Computed values

bornhardtite (tricobalt tetraselenide) by PBE (remark: doubtful) -> net moment 0.03 μB/atom
Hf2WVO8 (Cmmm), +2% biaxial strain in the (100) plane by r2SCAN -> net moment 0.25 μB/atom
CrNaO₃Rb (Cmcm, #63) by PBE+U -> net moment 0.33 μB/atom
CdMnTe₂ (Cm, #8), (001) in-plane biaxial strain of -0.75% by PBEsol0 -> net moment 0.00 μB/atom
O₄TaTi (P4̄2₁m, #113), under biaxial strain of -2.25% in the (001) plane, other dimensions fixed by LDA -> net moment 0.14 μB/atom
tetragonal bilayer strontium ruthenate by PBE -> net moment 0.31 μB/atom
Ca₂InO₅V (Ima2, #46) by PBE+U -> net moment 0.22 μB/atom
Co₅Nb₂NiTi₂ (P4/mmm, #123), uniaxial strain ε = -1.5% along [110] by PBE -> net moment 0.44 μB/atom